First-principles data

Compound & Symmetry & expt. & Method & Remark & Formation energy [eV atom⁻¹] \\
\hline
cubic PZO & Pm$\bar{3}$m & - & GGA-PBE & - & -2.44 \\
cadmium metasilicate & C2/m & CdSiO3 (phase not stated): formation enthalpy = -2.3509 eV/atom (298 K) & MACE-MPA-0+D3(BJ) (machine-learned potential) & - & -2.22 \\
MoAlN$_{2}$ & P$\bar{3}$m1 & - & GGA-PBE & doubtful: it includes the strain energy of another functional's geometry & -0.67 \\
Nb$_{8}$Ag$_{2}$O$_{21}$ & C2/m & - & r²SCAN & - & -2.66 \\